Calculated properties

[rev-vdW-DF2] one germanium atom incorporated on the nickel sublattice of NiAl at 2.1 Å below the Al/Ni-terminated (110) face (remark: this method missed its lab check on pure metals; metastable, as a structure with a displaced host atom lies lower): substitution energy ΔE_sub (Ge source: solid Ge, Ni sink: bulk ferromagnetic Ni) = 1.86 eV, ΔE_seg (this site minus the equivalent site at 4.2 Å depth) = -0.60 eV
[PBEsol ΔSCF on HSE06 geometries] Si(001) with an overlayer of Si4O5N2, N atom (bonded to 3 Si at 1.70 to 1.73 Å; 6.1 Å from the defect's centre; 1.9 Å into the amorphous Si4O5N2 from the interface) at a Si vacancy (charge -1; spin moment 1 μB; 1.8 Å into the Si from the interface) in a stack (remark: atoms' shifts narrowly missed their lab check; one small model of the interface): initial-state contribution to the N 1s core-level shift relative to the same atom without the defect = -0.09 eV, final-state contribution to the N 1s core-level shift relative to the same atom without the defect = -0.06 eV
[PBEsol ΔSCF on r2SCAN+rVV10 geometries] pristine am-InGaZnO4 surface, Cl atom (bonded to Hf) of intact adsorbed HfCl4, adsorbate coverage of 0.86 per nm² (remark: its lab check passed, but had no case like this; one small patch, and a learned potential made the glass): Cl 2p3/2 XPS binding energy referred to the vacuum level of the surface before adsorption and calibrated to a single measured peak = 204.25 eV
[PBEsol] tantalum cluster (n = 3) on a bare RuO2(110) substrate, most stable structure found, including reactions with the surface (remark: the same calculation in r2SCAN+rVV10 missed its lab check; an atom lies within the surface; it reacts with the surface, and a lower structure may well be missing; the slab's magnetism may be an artefact): per-atom dissociation energy of the supported cluster into isolated adatoms = -0.20 eV, energy per atom relative to the bulk metal = -2.82 eV, Eb = (E_slab + n E_atom − E_cluster/slab)/n = 11.75 eV
[scalar-relativistic MP2] an isolated pair of neutral Ni and Te atoms, lowest electronic state found, spin-unrestricted (remark: unlike r2SCAN's): excess of α over β electrons at an interatomic distance of 0.3 Å = 0.00, excess of α over β electrons at an interatomic distance of 1.2 Å = 0.00, excess of α over β electrons at an interatomic distance of 1.5 Å = 0.00, excess of α over β electrons at an interatomic distance of 1.6 Å = 0.00
[r2SCAN+rVV10] indium-doped wurtzite GaN (8.33% of cation sites), σ = 0, monodomain, single SQS configuration, Ga44In4N48 (remark: this method missed its lab check): piezoelectric strain constant d33 = 3.0 pm/V, piezoelectric strain constant d31 = -1.6 pm/V, piezoelectric strain constant d15 = -3.6 pm/V, d33,f with in-plane substrate clamping, along c = 2.21 pm/V
[LAK on r2SCAN geometries] amorphous In-Ga-Zn oxide (In:Ga:Zn = 2:1:1), Ga atom (bonded to 5 O; 3.72 Å from the defect) at an O vacancy (charge 0; the missing O was bonded to 2 Ga and 1 Zn; nearest metals Ga at 1.4 Å, Ga at 1.5 Å, Zn at 2.1 Å, Ga at 2.8 Å and Ga at 3.7 Å) (remark: such values missed their lab check; a learned potential made the glass; the sign means little, as η is near 1): C_Q(⁷¹Ga) = 9.3 MHz
[r2SCAN + one-dimensional multiphonon theory with HSE06 coupling] monoclinic HfO2 (P21/c), Pd on Hf's site, net spin 0 μB at charge -2 and 1 μB at charge -3 (remark: other routes probably dominate; such values missed their lab check badly, and real capture can be far faster): direct nonradiative multiphonon electron capture cross section at T = 300 K, initial charge state -2 = 7.6e-22 cm²
[r²SCAN] amorphous oxide with a metal composition of In:Ga:Zn = 10:1:1, O atom (bonded to 4 In; 3.58 Å from the defect) at an O vacancy (charge 0; the missing O was bonded to 4 In; nearest metals In at 1.7 Å, In at 2.3 Å, In at 2.6 Å, In at 2.7 Å and Ga at 3.4 Å) (remark: such values missed their lab check; a learned potential made the glass; it may ionize in a larger cell): ¹⁷O QCC (C_Q) = 2.33 MHz, EFG tensor asymmetry = 0.75
[HSE06 on r2SCAN geometries (VASP)] cubic InSb (F-43m), Cd_In at the (111) intrinsic stacking fault, net charge -1 e (remark: not checked against measurements; uncertain by about 0.005 eV from the potential step across the fault): dopant segregation energy at the site closest to the fault plane, taken from the side of the polar fault with the lower dopant energy, negative values meaning segregation is favored = 0.007 eV, minimum segregation energy over sites near the planar fault, for the side of the polar fault on which the defect has the lower energy, negative if bound to the fault = -0.006 eV
[harmonic transition-state theory on RPBE//rev-vdW-DF2] the reaction PH* → H* + P* on Al-terminated RuAl(100): log10 of the forward rate constant in s⁻¹ at 200 °C = 12.2, log10 of the forward rate constant in s⁻¹ at 300 °C = 12.4, log10 of the forward rate constant in s⁻¹ at 400 °C = 12.5, log10 of the reverse reaction rate per site in s⁻¹ at unit coverages and 300 °C = 5.2
[ωB97M-V/C-PCM//B3LYP-D4] OH⁻-mediated Sn–O bond scission in the SnO2 model cluster Sn(OH)3-OSn(OH)3 in water, 1 further explicit water, etchant at 1 mol/L, hydrolysis (remark: this method missed its lab check; the metal has fewer neighbors than in many solids, so may react far more easily than its film; the metal may hold too few waters; with so few waters the separated reactants lie too high, so the etchant seems too reactive; ωB97M-V's barriers on metals are below measured ones; forms with a further bridge, which can be much lower, were left out): Gibbs free energy barrier at 25 °C (largest rise from the reactants or any preceding minimum) = 48.7 kJ mol⁻¹, log10 of the Eyring rate constant per bond (s⁻¹) at 25 °C and 1 M etchant = 4.3